Computed values

- PdSeS in P212121: DFT-r2SCAN (remark: doubtful: it includes the strain energy of another functional's geometry) energy of formation -0.3 eV/atom